Calculated properties

AlP (F-43m) with Si on 6.25% of the P sites (1.5×10²¹ cm⁻³) (periodic array of neutral dopants, at the undoped r2SCAN lattice, site symmetry -43m) was studied in r²SCAN (remark: not checked against measurements), where its mean nearest-neighbour distance of silicon equals 2.416 Å, its Si off-centering distance equals 0.00 Å and its ⟨d$_{NN}$⟩ of the replaced atom in the pure host equals 2.372 Å.